{"compound": "TiMo7", "space_group": "P4/mmm", "system": "(001) surface", "method": "the study of adsorption in HSE06 (starting from r²SCAN's structures)", "remark": "on one of two sides that nearly tie", "DFT-HSE06 adsorption energy of atomic hydrogen [eV]": -1.02}
{"compound": "Ti3P-type Nb3Si", "system": "(110) facet", "method": "r2SCAN", "surface energy [J/m2]": 2.2}
{"compound": "Mn3InN", "space_group": "#221", "method": "PBEsol", "net spin moment [Bohr magnetons per atom]": 0.0, "measured": "saturation moment per atom = 0.618 μB (perovskite, ferromagnetic, per Mn atom)"}
{"compound": "Ba8LaZr6TaO24", "space_group": "Pm-3m", "method": "r²SCAN0", "formation energy per atom [eV/atom]": -3.5}
{"compound": "Bi4CrSi5O18", "space_group": "Pm", "method": "HSE06", "calculated min. direct gap [eV]": 3.82, "D_calc [g/cm³]": 5.47, "energy above the convex hull of competing phases [meV/atom]": 29}
{"compound": "CaPt5", "space_group": "#191", "system": "(10-10) facet", "method": "r2SCAN", "surface energy [J/m2]": 1.6}
{"compound": "ScAgGa", "space_group": "#187", "method": "r2SCAN", "elongation of the equilibrium crystal habit": 1, "Wulff shape flatness": 1.331, "fraction of the Wulff shape covered by the predominant {hkl} family [%]": 56, "mean surface energy of the equilibrium morphology [J/m2]": 1.28, "formation energy ΔE_f for a 5 nm crystallite [eV/atom]": -0.280, "ECS sphericity": 0.94}
{"compound": "NbTe3", "space_group": "#63", "method": "rev-vdW-DF2", "energy barrier for interlayer sliding [meV Å⁻²]": 9.84, "interlayer sliding barrier (at the harder gap if there are two) [meV Å⁻²]": 9.84}
{"compound": "PuPd8", "space_group": "#139", "system": "(301) facet", "method": "r2SCAN", "remark": "on (301), next to Pd", "r2SCAN E_act for H2S_ads dissociation [eV]": 0.08, "E_TS for H2S dissociation in r2SCAN [eV]": -0.696}
{"compound": "orthorhombic strontium zirconium trioxide", "space_group": "#62", "method": "HSE06", "calculated min. direct gap [eV]": 5.38}
{"compound": "Rb2MgH4", "space_group": "Pnma", "method": "r2SCAN", "volume per atom [Å³/atom]": 20}
{"compound": "PdSiS3", "space_group": "#12", "system": "(10-1) facet", "method": "r²SCAN+rVV10", "surface energy [J/m2]": 0.2}